compound & space group & case & functional & remark & result \\
\hline
dissociative electron attachment to gas-phase CrH yielding H⁻ and Cr & - & - & PBE0-D3(BJ)//ωB97X-D3(BJ) & not checked against measurements & minimum energy thermochemically required for the reaction at 0 K 1.48 eV \\
triclinic ordered Hf0.5Zr0.5O2 & P-1 & Zn interstitial (Zn_i), chemically ordered alloy & DD-RSH-CAM & - & shortest Zn–O bond length, q = +2 1.90 Å; shortest Zn–O bond length, q = 0 1.90 Å \\
monoclinic Zr7P4 & C2/m & crystal structure from r²SCAN, cell edges b, c, a in order of increasing length & PBEsol + Boltzmann transport with a constant mean free path & the same calculation in r2SCAN missed its lab check; the mean Hall coefficient's sign depends on the scattering that is assumed; so anisotropic that a polycrystal's value can lie far from the mean & directional mean of the ordinary Hall coefficient for ωcτ ≪ 1 at 295 K (RH < 0 for electrons) -1.51 ×10⁻¹⁰ m³/C \\
clean W(100) & - & one impact of a neutral 15 eV He atom, incident along the normal, on a line that passes 0.81 Å from W at the top and 1.67 Å from W 1.5 Å below the top, slab at 0 K, at the moment of the greatest force on the projectile & DFT (r2SCAN) & not checked against measurements; one trajectory, not a mean & P.E. w.r.t. the resting slab and a non-interacting projectile 9.34 eV \\
amorphous In-Ga-Zn-O (In:Ga:Zn = 3:2:1) & - & In atom (neighbours O at 2.08, 2.12, 2.13 and 2.22 Å; nearest metal Ga at 2.95 Å; 5.17 Å from the defect) at an O vacancy (charge +1; the missing O was bonded to 1 In, 1 Ga and 1 Zn; nearest metals Zn at 2.1 Å, In at 2.4 Å, Ga at 2.4 Å, Ga at 2.6 Å and Zn at 3.2 Å) & DFT (r2SCAN) & a learned potential made the glass; this form is never the stable one in HSE06 & s-like net spin within the atom's PAW radius 0.040 electrons; p-projected spin density integrated over the atomic PAW sphere 0.046 electrons; d-orbital spin population in the atom's PAW sphere 0.015 electrons \\
gaseous TiF3(NH3) & - & name: amminetrifluorotitanium & ωB97M-V//ωB97X-D3(BJ) & a ground state's spin is unsure; spin-contaminated & proportion of Ti 3d character in the extra electron's orbital at the fragmented anion geometry 68 %; proportion of Ti 4s character in the extra electron's orbital at the fragmented anion geometry 29 %; root-mean-square radius of the orbital occupied by the excess electron in the dissociated anion 1.6 Å \\
AlMeCl2 adsorbed on bare NiAl(110) & - & coverage 1.08 per nm², intact & vdW-DF2 & - & d_min(Al_ads-Ni_surf) 2.44 Å \\
GaAs (gallium arsenide) & - & vacancy-H pair (V_As–H_i), charge +1, spin 1/2, about Cs symmetry, nucleus: As with 4 Ga at 2.45 Å, 6.22 Å from the atom with the most spin & PBEsol on HSE06 geometries & this charge is never the stable one & spin-up minus spin-down electron count in the atom's Voronoi cell 0.016 electrons \\